Calculated properties

Within the Boltzmann equation for a metal (r²SCAN, scaled by Ziman's formula, with PBEsol's spin-orbit correction), CaPtSi (P213, cubic) (spin-orbit: if heavy) is found to have a Ziman resistivity ρ_e-ph at T = 77 K (r²SCAN plus SOC correction, if any) of 4.85 μΩ·cm. B2 W0.5Mo0.5 (Pm-3m, cubic) was studied in r²SCAN, from the optical spectrum, where its Drude plasma frequency equals 7.17 eV. Pd2Cu11Zn7 (I4/mmm, tetragonal) was studied in DFT-r2SCAN, where its magnetization M equals 0.0 μB/atom. SrGa2P2 (R-3m, rhombohedral) was studied in DFT-HSE06, where its calculated E_g (direct) equals 0.96 eV. Hf2B2C (R-3m) was studied in phonons alone in PBEsol, at 300 K, where its 300 K mean free path of conduction electrons equals 39.9 nm. SbSe (P-3m1) was studied in r²SCAN+D4, where its shear modulus equals 20 GPa and its Young modulus equals 49 GPa. Within DFT-r2SCAN, TmB3O6 (Ibam, orthorhombic) is found to have a B_0 of 164 GPa. Within DFT-r2SCAN, CsHo2Te3 (P63/mmc) is found to have a density ρ of 6.66 g/cm³ and a D(E_F) of 0.272 per eV per atom. In2PS (P4/mmm) (spin-orbit: if heavy) was studied in phonons alone in r²SCAN, at 300 K, where its resistivity due to electron-phonon scattering at 300 K equals 13.66 μΩ·cm and its electron MFP at 300 K (r²SCAN, incl. SOC correction if any) equals 12.3 nm. Within DFT-r2SCAN, a (331) slab of Ti2VW (F-43m, cubic) is found to have a surface energy σ of 2.3 J m-2. Within r²SCAN+U, UWO6 (R-3, rhombohedral) is found to have a volume per atom of 15 A^3/atom. LiNiCr(PO4)2 (Pmn21) was studied in r²SCAN+U, where its phonon mean free path at 50% cumulative lattice thermal conductivity at 300 K (BTE, r2SCAN+U) equals 51.4 nm and its Γ_4ph/Γ_total of heat-carrying phonons at 300 K (r2SCAN+U, BTE) equals 4.2 %.